Calculated properties

r²SCAN+rVV10 run on C17H11NdO11 (P-1) finished: O 2p electron count per atom (filled states) = 4.6, centre of gravity of the occupied O 2p states with respect to the top of the valence band = -3.74 eV
r²SCAN+rVV10 run on C4H12F2Ga2N2O8P2 (P-1) finished: Ga 4p electron count per atom (filled states) = 0.7, centre of gravity of the occupied Ga 4p states with respect to the top of the valence band = -4.60 eV, C 2p electron count per atom (filled states) = 2.9, centre of gravity of the occupied C 2p states with respect to the top of the valence band = -4.77 eV, P 3p electron count per atom (filled states) = 1.1, centre of gravity of the occupied P 3p states with respect to the top of the valence band = -4.85 eV
DFT (r2SCAN) run on MgHf2Pt9 (P4/mmm) finished: Hf 5d electron count per atom (filled states) = 2.9, centroid of the occupied Hf 5d PDOS (EF = 0) = -3.80 eV, Pt 5d electron count per atom (filled states) = 9.0, centroid of the occupied Pt 5d PDOS (EF = 0) = -3.49 eV
DFT (r2SCAN) run on Li4US5 (I4/m) finished: U 6d electron count per atom (filled states) = 3.0, U 5f electron count per atom (filled states) = 2.8, centre of gravity of the occupied U 5f states with respect to the top of the valence band = -1.13 eV, S 3p electron count per atom (filled states) = 4.7, centre of gravity of the occupied S 3p states with respect to the top of the valence band = -1.68 eV
DFT (r2SCAN) run on La3Al4Ge4 (C2/m) finished: La 5d electron count per atom (filled states) = 2.3, centroid of the occupied La 5d PDOS (EF = 0) = -2.22 eV, La 4f electron count per atom (filled states) = 0.2, centroid of the occupied La 4f PDOS (EF = 0) = -1.66 eV, Al 3p electron count per atom (filled states) = 1.9, centroid of the occupied Al 3p PDOS (EF = 0) = -3.69 eV
DFT (r2SCAN) run on ScHf2InC (P4/mmm) finished: Sc 3d electron count per atom (filled states) = 1.8, centroid of the occupied Sc 3d PDOS (EF = 0) = -2.37 eV, Hf 5d electron count per atom (filled states) = 3.0, centroid of the occupied Hf 5d PDOS (EF = 0) = -2.69 eV, In 5s electron count per atom (filled states) = 1.1, centroid of the occupied In 5s PDOS (EF = 0) = -6.62 eV
DFT (r2SCAN) run on SrLaPd4In2 (P-6m2) finished: La 5d electron count per atom (filled states) = 2.0, centroid of the occupied La 5d PDOS (EF = 0) = -2.51 eV, La 4f electron count per atom (filled states) = 0.2, centroid of the occupied La 4f PDOS (EF = 0) = -2.42 eV, Pd 4d electron count per atom (filled states) = 9.4, centroid of the occupied Pd 4d PDOS (EF = 0) = -2.99 eV
r²SCAN+rVV10 run on Cs3Y3ThTe8 (R-3m) finished: Cs 5p electron count per atom (filled states) = 6.0, centre of gravity of the occupied Cs 5p states with respect to the top of the valence band = -8.55 eV, Y 4d electron count per atom (filled states) = 1.8, Th 6d electron count per atom (filled states) = 2.4, Th 5f electron count per atom (filled states) = 0.6, centre of gravity of the occupied Th 5f states with respect to the top of the valence band = -0.89 eV
DFT (r2SCAN) run on NbRhIrPt (Pmmm) finished: Pt 5d electron count per atom (filled states) = 8.8, centroid of the occupied Pt 5d PDOS (EF = 0) = -4.44 eV
DFT (r2SCAN) run on Tc2P3 (C2/m) finished: Tc 4d electron count per atom (filled states) = 6.2, centroid of the occupied Tc 4d PDOS (EF = 0) = -3.37 eV, P 3p electron count per atom (filled states) = 3.3, centroid of the occupied P 3p PDOS (EF = 0) = -4.74 eV
r²SCAN+rVV10 run on C8H5CrNO3 (P21/c) finished: C 2p electron count per atom (filled states) = 2.6, centre of gravity of the occupied C 2p states with respect to the top of the valence band = -5.72 eV, O 2p electron count per atom (filled states) = 4.5, centre of gravity of the occupied O 2p states with respect to the top of the valence band = -5.95 eV
DFT (r2SCAN) run on VGa (P2_1/m) finished: V 3d electron count per atom (filled states) = 4.0, centroid of the occupied V 3d PDOS (EF = 0) = -1.90 eV, Ga 4s electron count per atom (filled states) = 1.1, centroid of the occupied Ga 4s PDOS (EF = 0) = -7.57 eV, Ga 4p electron count per atom (filled states) = 2.4, centroid of the occupied Ga 4p PDOS (EF = 0) = -4.03 eV
r²SCAN+U run on ordered scheelite-type bismuth iron molybdate finished: Mo 4d electron count per atom (filled states) = 3.4, centre of gravity of the occupied Mo 4d states with respect to the top of the valence band = -4.37 eV, O 2p electron count per atom (filled states) = 4.9, centre of gravity of the occupied O 2p states with respect to the top of the valence band = -2.66 eV
r²SCAN+U run on Li3Ni2SbO6 (C2/m) finished: O 2p electron count per atom (filled states) = 5.2, centre of gravity of the occupied O 2p states with respect to the top of the valence band = -2.77 eV
r²SCAN+rVV10 run on HgIn2PaI6 (R3) finished: Hg 5d electron count per atom (filled states) = 10, centre of gravity of the occupied Hg 5d states with respect to the top of the valence band = -5.46 eV, In 5s electron count per atom (filled states) = 1.9, centre of gravity of the occupied In 5s states with respect to the top of the valence band = -3.31 eV, In 5p electron count per atom (filled states) = 1.0, Pa 6d electron count per atom (filled states) = 2.4
r²SCAN+U run on Cs4KPu3O12 (I4/m) finished: Pu 5f electron count per atom (filled states) = 4.8, centre of gravity of the occupied Pu 5f states with respect to the top of the valence band = -2.10 eV, O 2p electron count per atom (filled states) = 4.6, centre of gravity of the occupied O 2p states with respect to the top of the valence band = -2.35 eV
r²SCAN+rVV10 run on NaBaP (P-62m) finished: Ba 5p electron count per atom (filled states) = 6.0, centre of gravity of the occupied Ba 5p states with respect to the top of the valence band = -13.15 eV, P 3p electron count per atom (filled states) = 4.9, centre of gravity of the occupied P 3p states with respect to the top of the valence band = -1.06 eV
r²SCAN+rVV10 run on Sc4BiSb2Te (P2/m) finished: Sb 5s electron count per atom (filled states) = 1.6, centroid of the occupied Sb 5s PDOS (EF = 0) = -9.92 eV, Sb 5p electron count per atom (filled states) = 4.0, centroid of the occupied Sb 5p PDOS (EF = 0) = -3.04 eV, Te 5s electron count per atom (filled states) = 1.7, centroid of the occupied Te 5s PDOS (EF = 0) = -12.63 eV
DFT (r2SCAN) run on Mg5Ir6Sn (Cmmm) finished: Ir 5d electron count per atom (filled states) = 8.5, centroid of the occupied Ir 5d PDOS (EF = 0) = -2.11 eV, Sn 5s electron count per atom (filled states) = 1.3, centroid of the occupied Sn 5s PDOS (EF = 0) = -8.60 eV, Sn 5p electron count per atom (filled states) = 2.9, centroid of the occupied Sn 5p PDOS (EF = 0) = -4.36 eV
DFT (r2SCAN) run on LaNiRuAs2 (P4/nmm) finished: La 5d electron count per atom (filled states) = 2.2, La 4f electron count per atom (filled states) = 0.2, centroid of the occupied La 4f PDOS (EF = 0) = -2.05 eV, Ni 3d electron count per atom (filled states) = 8.8, centroid of the occupied Ni 3d PDOS (EF = 0) = -2.24 eV, Ru 4d electron count per atom (filled states) = 7.4
DFT (r2SCAN) run on Mg2Ag2Ga (Cmc2_1) finished: Ag 4d electron count per atom (filled states) = 9.8, centroid of the occupied Ag 4d PDOS (EF = 0) = -5.42 eV, Ga 4s electron count per atom (filled states) = 1.6, centroid of the occupied Ga 4s PDOS (EF = 0) = -6.39 eV, Ga 4p electron count per atom (filled states) = 3.2, centroid of the occupied Ga 4p PDOS (EF = 0) = -2.86 eV
DFT (r2SCAN) run on ZrPd15In4 (P4/mmm) finished: Zr 4d electron count per atom (filled states) = 2.8, centroid of the occupied Zr 4d PDOS (EF = 0) = -2.99 eV, Pd 4d electron count per atom (filled states) = 9.3, centroid of the occupied Pd 4d PDOS (EF = 0) = -2.56 eV, In 5s electron count per atom (filled states) = 1.1, centroid of the occupied In 5s PDOS (EF = 0) = -5.83 eV
DFT (r2SCAN) run on PtAu7Zn4 (P-1) finished: Pt 5d electron count per atom (filled states) = 9.3, centroid of the occupied Pt 5d PDOS (EF = 0) = -3.28 eV, Au 5d electron count per atom (filled states) = 9.8, centroid of the occupied Au 5d PDOS (EF = 0) = -4.61 eV, Zn 3d electron count per atom (filled states) = 10, centroid of the occupied Zn 3d PDOS (EF = 0) = -7.67 eV
DFT (r2SCAN) run on La2Pd3CuAs4 (P-4m2) finished: La 5d electron count per atom (filled states) = 2.1, centroid of the occupied La 5d PDOS (EF = 0) = -2.96 eV, La 4f electron count per atom (filled states) = 0.2, centroid of the occupied La 4f PDOS (EF = 0) = -1.92 eV, Pd 4d electron count per atom (filled states) = 9.2, centroid of the occupied Pd 4d PDOS (EF = 0) = -3.80 eV